DFT results

r²SCAN on HSE06 geometries predicts that an Au_{Al} center in α-Al2O3 (charge -1, spin 1/2, about C1 symmetry, nucleus: O with 3 Al at 1.81 to 1.93 Å and 1 Au at 2.05 Å, 2.05 Å from the atom with the most spin) (remark: the sign means little, as η is near 1) has an oxygen-17 quadrupole coupling constant (QCC) of -2.69 MHz. ωB97X-D3(BJ) predicts that the gas-phase protolysis Ni(tmeda)Cl2 + HN(CH3)2 → Ni(N(CH3)2)(tmeda)Cl + HCl (tmeda: tetramethylethylenediamine) has a ΔSr(T = 298 K, P = 1 bar) of -22.6 J/(mol K) and a reaction zero-point energy change ΔE_ZPE of -16.7 kJ mol⁻¹. HSE06 on r²SCAN geometries predicts that a primary B recoil in BN (hexagonal BN structure, bonded to 3 N, 192-atom cell at 0 K, at r2SCAN+rVV10's lattice, kicked about 3° off [11-20], 33° from pointing at a bonded neighbour, on a line that passes 0.1 Å from the B atom 2.5 Å ahead, one trajectory after a recoil of 81 eV) (remark: not checked against measurements) has an E_stored (relaxed defect configuration) of 11.33 eV. r²SCAN+rVV10 gives one Si atom on free-standing graphene with a single C vacancy whose 3 rim atoms are replaced by N (where it lands) a largest harmonic wavenumber from the guest-only partial Hessian (sheet frozen) of 434 cm-1, a guest harmonic frequency ω (mode 2 in descending order, sheet held rigid) of 414 cm-1 and a harmonic wavenumber ν̃ of the 3rd highest guest mode (rigid sheet) of 410 cm-1. r²SCAN+rVV10 gives the reaction O-H* + BH3 → O-BH2* + H2 (first ligand exchange) on hydroxylated monoclinic HfO2(-111), with 2.3 terminal OH and 2.3 bridging OH per nm² (1.31 nm² cell) a slab HOMO energy vs. vacuum before reaction of -7.02 eV and an E_LUMO of the slab vs. vacuum (before the step) of -2.18 eV. HSE06 predicts that Be_{i}-B_{Ga} in wurtzite GaN (P6_3mc) (charge +1, spin 1/2, about Cs symmetry, nucleus: Ga with 4 N at 1.93 to 2.08 Å, 2.5 Å from the atom with the most spin, mean of 2 alike) (remark: this charge is never the stable one) has a CQ(⁶⁹Ga) of 30.4 MHz, an asymmetry parameter η of 0.21, a net spin within the atom's Voronoi cell of 0.037 electrons, a spin-up minus spin-down s occupation in the atom's PAW sphere of -0.003 electrons, a p contribution to the site's PAW-sphere spin magnetisation of 0.004 electrons and a d-orbital spin population in the atom's PAW sphere of 0.016 electrons. r²SCAN ΔSCF on HSE06 geometries predicts that an O atom (bonded to 2 Si at 1.63 to 1.65 Å with an angle of 135°; 3.3 Å from the defect's centre; 0.2 Å into the amorphous SiO2 from the interface) at a Si dangling bond (backed by three Si, a centre of the Pb family) (charge 0; spin moment 1 μB; 1.0 Å into the Si from the interface) in a stack of (001)Si/SiO2 structure (remark: atoms' shifts narrowly missed their lab check; one small model of the interface; the mean of any spin-split line) has an O 1s chemical shift relative to the same atom in the absence of the defect of -0.10 eV. r²SCAN+rVV10 gives the ligand transfer F* + NbCl5 → Cl* + NbFCl4, which hands Cl to a top Ga atom (originally bonded to 3 F and 2 O) on fluorinated β-Ga2O3(010) with 11.6 F/nm² (1.37 nm² surface cell) (remark: not checked against measurements; the surface is metastable, as it has a lower form) an E(most strongly bound state found) − E(separated reactants) of -2.68 eV.